Computed values

r2SCAN+U run on Ca3VO4 (Cmmm, #65) finished: maximum local magnetic moment = 2.29 μ_B, net magnetization = 0.00 T, energy of the lowest non-ferromagnetic order relative to the ferromagnetic state = -61 meV per magnetic atom
r2SCAN run on Ti2ZnBi3 (P-4m2) finished: maximum local magnetic moment = 0.55 μ_B, net magnetization = 0.00 T, absolute DOS spin polarization at EF = 0.00 %, energy of the lowest non-ferromagnetic order relative to the ferromagnetic state = -9 meV per magnetic atom
r2SCAN run on Ti6ZnAl (P-6m2) (remark: the magnetic order is undecided) finished: maximum local magnetic moment = 0.75 μ_B, net magnetization = 0.00 T, absolute DOS spin polarization at EF = 0.00 %
r2SCAN run on NdFeB4 (Pbam, #55) (remark: 4f moments left out) finished: maximum local magnetic moment = 1.95 μ_B, net magnetization = 0.32 T, absolute DOS spin polarization at EF = 4 %, energy of the lowest non-ferromagnetic order relative to the ferromagnetic state = 6 meV per magnetic atom
r2SCAN run on tetragonal MnFeAs (P4/nmm) (remark: the magnetic order is undecided) finished: maximum local magnetic moment = 3.85 μ_B, net magnetization = 0.74 T, absolute DOS spin polarization at EF = 54 %, energy of the lowest non-ferromagnetic order relative to the ferromagnetic state = -117 meV per magnetic atom; vs lab value: ordered moment = 3.6 μB (Cu2Sb type, for Mn, M(II) site, mainly Mn)
r2SCAN+rVV10 run on BaZrSn (P4/nmm, #129) finished: maximum local magnetic moment = 0.80 μ_B, net magnetization = 0.00 T, absolute DOS spin polarization at EF = 0.00 %, energy of the lowest non-ferromagnetic order relative to the ferromagnetic state = -7 meV per magnetic atom
r2SCAN+rVV10 run on Ba5Bi3 (P6_3/mcm, #193) finished: maximum local magnetic moment = 0.06 μ_B
r2SCAN run on La3GdW6O24 (C2) (remark: the magnetic order is undecided) finished: maximum local magnetic moment = 6.90 μ_B, net magnetization = 0.16 T, energy of the lowest non-ferromagnetic order relative to the ferromagnetic state = 0.0 meV per magnetic atom
r2SCAN+rVV10 run on Ba3Mg4Ru2 (I4/mcm, #140) finished: maximum local magnetic moment = 0.97 μ_B, net magnetization = 0.00 T, absolute DOS spin polarization at EF = 0.00 %, energy of the lowest non-ferromagnetic order relative to the ferromagnetic state = -27 meV per magnetic atom
r2SCAN+rVV10 run on niobium ditelluride (P6_3/mmc, #194) (remark: the magnetic order is undecided) finished: maximum local magnetic moment = 0.62 μ_B, net magnetization = 0.12 T, absolute DOS spin polarization at EF = 32 %, energy of the lowest non-ferromagnetic order relative to the ferromagnetic state = 1 meV per magnetic atom
r2SCAN+rVV10 run on Ti5Fe2Ru8Sn2Si3 (I4/mmm, #139) finished: maximum local magnetic moment = 1.08 μ_B, net magnetization = 0.00 T, absolute DOS spin polarization at EF = 0.00 %, energy of the lowest non-ferromagnetic order relative to the ferromagnetic state = -103 meV per magnetic atom
r2SCAN+rVV10 run on Rb5CoSe4 (Cmc2_1, #36) finished: maximum local magnetic moment = 2.58 μ_B, net magnetization = 0.00 T, energy of the lowest non-ferromagnetic order relative to the ferromagnetic state = -10 meV per magnetic atom
r2SCANh run on Mn2InTaO6 (R3, #146) finished: maximum local magnetic moment = 4.19 μ_B, net magnetization = 0.00 T, energy of the lowest non-ferromagnetic order relative to the ferromagnetic state = -27 meV per magnetic atom
r2SCAN+U run on FeAsO3 (Pnma, #62) finished: maximum local magnetic moment = 3.97 μ_B, net magnetization = 0.00 T, energy of the lowest non-ferromagnetic order relative to the ferromagnetic state = -106 meV per magnetic atom
r2SCAN run on Cd4Ti8N7 (P4mm, #99) (remark: the magnetic order is undecided) finished: maximum local magnetic moment = 0.18 μ_B, net magnetization = 0.02 T, absolute DOS spin polarization at EF = 5 %, energy of the lowest non-ferromagnetic order relative to the ferromagnetic state = 0.0 meV per magnetic atom
r2SCAN+U run on MgCdFe15Ge7O32 (R3m) (remark: the magnetic order is undecided) finished: maximum local magnetic moment = 3.60 μ_B, net magnetization = 0.00 T, energy of the lowest non-ferromagnetic order relative to the ferromagnetic state = -10 meV per magnetic atom